Calculations on an I atom (bonded to Hf, and to Hf of the surface; one of 3 alike) of intact adsorbed HfI4 on monoclinic HfO2(-111) hydroxylated to 2.3 bridged and 2.3 terminal OH groups/nm² (coverage 0.76 per nm²) with r2SCAN on r2SCAN+rVV10 geometries (remark: at best metastable, as a reacted form is lower; a bond of the surface opens) yield an initial-state Bader charge of I (no core hole) of -0.55 e, a q_Bader(I) with the core hole (hole charge included) of 0.09 e, a number of electrons gained by the adsorbate on core-hole formation from Bader analysis, which overestimates the charge transfer of 0.19 and an initial-state ΔBE(I 3d5/2) range across like atoms (max − min) of 0.18 eV.